[DFT (r2SCAN)] TaCa5N5 (Pbcm): ΔE_hull = 0.0 meV/atom, E_coh = 5.16 eV per atom, ρ = 4.20 g/cc, ΔEf with SOC = -1.311 eV per atom
[hybrid DFT (HSE06)] C6H6BFO2 (P21/c): calculated bandgap = 4.8 eV
[DFT (r2SCAN)] Ga2Au5YCa (P4/mmm): density of states at the Fermi level = 0.39 per eV per atom
[r2SCAN+rVV10] In4Se3S2 (C2/m): L* (CIELAB colour) = 54, CIELAB red-green coordinate a* = -6, b* = -13, C* value in CIELAB color space = 14